{"compound": "NbWCN", "space_group": "Pmma, No. 51", "method": "AM05", "N(E) within ~0.2 eV of EF [states/eV per atom]": 0.242}
{"compound": "PbIn2CdO6", "space_group": "R-3, No. 148", "method": "r2SCAN", "remark": "doubtful", "hole effective mass mh* harmonically averaged over directions [m_0]": 1.431}
{"compound": "InBaGe", "space_group": "C2/m, No. 12", "method": "mBEEF", "N(E) within ~0.2 eV of EF [states/eV per atom]": 0.134}
{"compound": "Ga4Si3GeTe4", "space_group": "Cm, No. 8", "method": "rVV10", "formation enthalpy [eV/atom]": -0.2}
{"compound": "Tl2Al2SSe3", "space_group": "P3m1, No. 156", "system": "(0001) in-plane biaxial strain of -3%, no out-of-plane cell relaxation", "method": "WC", "strain energy [meV per atom]": 19.32, "half-trace of the in-plane stress tensor (compression negative) [GPa]": -4.768}
{"compound": "3R-WS2", "space_group": "R3m", "system": "+2.4% uniaxial strain along [1-100]", "method": "r2SCAN+D3(BJ)", "strain energy [meV per atom]": 7.314, "σ (uniaxial, tension positive) [GPa]": 5.423}
{"compound": "ZrScPSe", "space_group": "R3m, No. 160", "method": "PET-MAD-S 1.6 (machine-learned potential)", "elastic constant C44 [GPa]": 59.18, "Poisson's ratio (Voigt–Reuss–Hill average)": 0.254, "polycrystalline longitudinal sound velocity [km/s]": 5.726, "transverse sound velocity vt of the polycrystalline aggregate [km/s]": 3.287, "Debye temperature (elastic) [K]": 402.1}
{"compound": "HgIn4As4Se", "space_group": "R3m", "method": "HISS", "cell volume per atom [A^3/atom]": 28}
{"compound": "W", "space_group": "Pm-3n", "system": "+2.4% biaxial strain in the (110) plane, other dimensions held", "method": "GFN1-xTB (tight binding)", "wavenumber of the lowest-lying optical phonon at the Brillouin zone centre (negative if imaginary) [1/cm]": 17.56}
{"compound": "Y2MgF8", "space_group": "C2/m, No. 12", "method": "HSE06", "wavenumber of the lowest-lying optical phonon at the Brillouin zone centre (negative if imaginary) [1/cm]": 111.6}
{"compound": "PbGe8Si3", "space_group": "P3m1, No. 156", "method": "PBEsol", "remark": "without LO-TO splitting", "highest Γ-point phonon frequency [1/cm]": 378}
{"compound": "CsLi2As", "space_group": "Pmmn", "method": "r2SCAN", "average electron effective mass [m_0]": 0.27}